| compound | case | theory | remark | stable charge across the gap of amorphous In2O3 [e] |
|---|---|---|---|---|
| V_O + Cl near the interface of a-HfO2 on a-In2O3 | z = 0.6 Å into amorphous In2O3, with z = 0 at interface 1 | HSE | one site in one model; shallow levels aren't counted | 1 |